First-principles data

- hafnium carbodiimide (Hf(CN$_2$)$_2$) [Pnnm, no. 58]: DFT-HSE06 calculated energy gap 3.45 eV
- scandium tellurate (Sc$_2$TeO$_6$) [P$\bar{3}$1m, no. 162]: a calculation of effective masses (r2SCAN on HSE06's structure, without spin-orbit coupling) ⟨m$_h$*⟩ 1.41 mₑ, electron density-of-states effective mass 1.623 mₑ, lightest principal electron mass 0.953 mₑ, heaviest principal electron mass 1.183 mₑ, CB to CB+1 separation ΔE at the CBM k-point 2.26 eV, hole DOS mass 1.807 mₑ
- ScTiNCl$_2$ [P3m1, no. 156]: r2SCAN+rVV10 width of the spectral range with hyperbolic behavior 0.84 eV, CIELAB chroma 10, perceptual lightness L* 59, CIELAB a* 10, yellowness (b*) 1, minimum plasma energy over polarizations 0.07 eV
- orthorhombic PrRh2Hg2Tl5 [No. 38]: a learned potential, quasi-harmonic to first order, on a structure that the potential relaxed and DFT didn't average linear thermal expansion coefficient at room temperature (machine-learning potential) 21.4 ppm/°C, average Grüneisen parameter at room temperature from a machine-learning potential 2.55, thermal pressure coefficient αK_T at room temperature (MLIP) 4.74 MPa/K, lattice thermal expansion coefficient (1/a)(da/dT) at room temperature with an ML potential 17.0 ppm/°C, α$_b$ (300 K, MLIP) 21.3 ppm/°C, thermal expansion coefficient along the c axis at room temperature from a machine-learned potential 26.0 ppm/°C